Computed values

With r²SCAN+rVV10, we obtain for VMnAl2(110) surface [F-43m, cubic] (film 8.3 angstroms in thickness) (remark: doubtful) a workfunction of 4.46 eV.